DFT results

Task: estimate the HSE06 result for La3YGa4 (space group P4/mmm, no. 123).
Answer: D(E) averaged from about 0.4 eV below to about 0.4 eV above EF 0.405 states/eV per atom

Q: What does PBEsol give for IrRh3Cu3 (space group P6_3/m, no. 176)?
A: The D(E) averaged from about 0.4 eV below to about 0.4 eV above EF is 1.028 states/eV per atom.

Task: estimate the HSE06 result for L12 AuCu3 (space group Pm-3m).
Answer: D(E) averaged from about 0.4 eV below to about 0.4 eV above EF 0.225 states/eV per atom

Q: What does PBEsol give for Hf2NiGeSi (space group C2/m)?
A: The D(E) averaged from about 0.4 eV below to about 0.4 eV above EF is 0.483 states/eV per atom.